First-principles data

## SnO2 (P42/mnm) with a substitutional tantalum concentration of 1.1×10²¹ cm⁻³ (4.17% of the tin positions), regularly spaced neutral dopants, constrained to the pristine r2SCAN cell, no SO coupling
LAK on r2SCAN geometries results
remark: not checked against measurements
Fermi level above the conduction band edge (undoped host with as many electrons in rigid bands): 1.250 eV
density of states at the Fermi level (undoped host with as many electrons in rigid bands): 1.8e+21 per eV per cm³